First-principles data

crystal	symmetry	case	theory	remark	result
Ta3Hf3Ti2Si8	Pmm2	-	r2SCAN meta-GGA	doubtful: it includes the strain energy of another functional's geometry	formation energy -0.37 eV per atom
CaGa2GeTe	P63mc	neutral oxygen at an interstitial site, supercell size: 30 atoms, reference: pure elements	DFT (PBEsol)	doubtful: it includes the strain energy of another functional's geometry	formation energy E_f -3.71 eV
NbP (niobium phosphide)	I41md	neutral niobium-on-phosphorus antisite defect, 36-atom supercell at +1% equibiaxial strain parallel to (001), P-rich growth conditions	AM05	doubtful: it includes the strain energy of another functional's geometry	formation energy E_f 6.75 eV
GaS (gallium(II) sulfide)	P63mc	nanosheet, 2-layer slab	PBE0@PBE	-	E_vac − E_CBM 3.34 eV
Ga2SiTe	P3m1	(11-20)-oriented surface, film thickness 8.3 Å	DFT (PBE)	-	γ_surf 0.43 J m⁻²
ThRhAl	P31m	cobalt substituting for rhodium (next to 6 Al and 3 Th), on 1 of 9 sublattice sites	DFT (PBEsol)	-	density of states N(E) averaged over approximately E_F ± 0.4 eV 0.658 states/eV per atom
In2BrI	Amm2	-	DFT-LDA	-	formation energy -0.87 eV per atom
MoSeTe	P63mc	-	DFT-LDA	-	direction-averaged hole mass m_h (harmonic mean) 1.129 m_0; polycrystalline shear modulus in the Voigt-Reuss-Hill approximation 39.85 GPa; Hill-averaged Young's modulus 95.09 GPa; C11 168.7 GPa; C12 38.40 GPa